Within harmonic transition-state theory on rev-vdW-DF2, the formation of SiH3* and iPr-amd* from SiH3N(C(CH3)(NCH(CH3)2))(CH(CH3)2)* on the CoSi(100) surface terminated by Co and Si atoms (iPr-amd: N,N'-diisopropylacetamidinate) (remark: this method missed its lab check on barriers; a lower, chelated state may have been missed; a lower path, on which other bonds change too, may exist; it probably has a faster way to split) is found to have a log10 k_fwd (s⁻¹) at 200 °C of -4.6, a log10 k_fwd (s⁻¹) at 300 °C of -1.6 and a log10 k_fwd (s⁻¹) at 400 °C of 0.5.

Within r²SCAN, palladium monosilicide [Pnma] (MnP-type phase, lattice parameters b < a < c, shear deformation in the (010)[100] system with relaxation of the other stresses) (remark: this method missed its lab check) is found to have an ideal shear strength τ_max (first peak of true stress vs. strain) of 8.99 GPa and a theoretical strength as a fraction of the shear modulus (τ_th/μ) of 0.110.